Simulation summary

| formula | space group | theory | result |
|---|---|---|---|
| LaPd₂Sb | Fm3̄m | mBEEF | electronic density of states near the Fermi level (within about 0.2 eV) 0.344 states/eV per atom; average v_F 5.629 10⁵ m/s |
| Zr₂CoNiSb₂ | P4̄m2 | MACE-MPA-0 (machine-learned potential) | Voigt–Reuss–Hill shear modulus 89.41 GPa; Young's modulus E in the Hill approximation 227.3 GPa; elastic tensor component C11 283.3 GPa; elastic tensor component C12 118.6 GPa; elastic tensor component C13 96.69 GPa; elastic tensor component C33 300.1 GPa |
| Fe₂AuPdNi₄ | P4/mmm | SevenNet-0 (machine-learned potential) | formation energy from the elements 0.06 eV/atom |
| BaAuSeF | P4/nmm | DFT (r2SCAN) | lowest optical-branch frequency at the BZ center (negative for an imaginary mode) -70.16 1/cm |